DFT results

Crystal; Space group; System; Theory; Result
Al2Ag2Ba; I4/mmm, no. 139; -; r²SCAN; "unscreened plasma energy of free electrons 5.20 eV; least unscreened plasma energy over polarisations 3.68 eV; lowest plasmon 8.56 eV; plasmonic quality −ε1/ε2 at 633 nm 0.71; sunlight absorbed by an opaque piece 34 %; daylight through a 10 nm film 33 %"
C10H15Cl; P-1, no. 2; -; r2SCAN+rVV10; "elastic constant (C11) 25.7 GPa; elastic constant (C12) 6.1 GPa; elastic constant (C13) 3.5 GPa; elastic constant (C22) 14.2 GPa; elastic constant (C23) 10.3 GPa; elastic constant (C33) 20.7 GPa"
EuNaRb2Cl6; Fm-3m, no. 225; -; HSE; theoretical least direct gap 2.64 eV
Ga3Ni8Mn4Ge; R-3m, no. 166; -; r²SCAN; net magnetic moment 1.2 μB/atom
Ir3Y2Si4; Cmce, no. 64; recoil-free γ-ray resonance absorption by iridium-193; r²SCAN; mean isomer shift against Ir metal 0.30 mm/s
KAgHg2Cl6; C2/c; -; r2SCAN+rVV10; "electrons per atom (filled shells, K 3p) 6.0; band centre from the valence band top (filled shells, K 3p) -12.30 eV; electrons per atom (filled shells, Ag 4d) 9.9; band centre from the valence band top (filled shells, Ag 4d) -1.68 eV; electrons per atom (filled shells, Hg 5d) 9.9; band centre from the valence band top (filled shells, Hg 5d) -6.21 eV"
Mn2HfTaO8; Cmmm; -; r2SCAN+U; formation energy -2.7 eV/atom
AmCs2Cl6; I4/mmm, no. 139; -; r2SCAN+rVV10; "electron density of states mass 6.2 m_e; effective density of conduction states at 300 K 3.8e+20 per cm³; distance to the next conduction band of its spin 0.00 eV; distance to the conduction bottom of the other spin 2.21 eV; hole mass 2.1 m_e; hole density of states mass 1.4 m_e"
TiMnFeGa; F-43m; -; r²SCAN; bulk modulus 112 GPa
La2Zn4Ge3Si; P-4m2; -; r²SCAN; "mean Bader basin volume (La) 22.6 Å³; mean Bader basin volume (Zn) 15.5 Å³; mean Bader basin volume (Ge) 22.7 Å³; mean Bader basin volume (Si) 20.6 Å³"
ordered Tl3Te1.5S0.5; C2/m, no. 12; -; r2SCAN+rVV10; volume 32 Å³/atom
ReCaRa2O6; Fm-3m, no. 225; -; r²SCAN; "colour CIELAB (L*) 44; colour CIELAB (a*) 0.00; colour CIELAB (b*) -8; colour CIELAB (C*) 8"